When the (110) surface of Pt9Ge2As6 (Fm-3m) is calculated with r²SCAN+rVV10, the E_vac − EF is 4.75 eV. When the (131) facet of Ba3Cu4Si2 (Cmmm, #65) is calculated with r2SCAN meta-GGA, the E_vac − EF is 2.71 eV. We ran r2SCAN meta-GGA on the (10-11) facet of Ba9O2Pd6 (R-3, #148) and found that its E_vac − EF is 2.36 eV. When the (114) facet of Ge5Y2 (Pmmn, #59) is calculated with r2SCAN meta-GGA, the E_vac − EF is 3.72 eV.